Calculated properties

r2SCAN run on NiPtSi in P4/nmm finished: volumetric mass density = 12.34 g/cc, ΔE vs. competing phases = -7 meV atom⁻¹, cohesion energy = 5.66 eV per atom, N(E_F) = 0.11 per eV per atom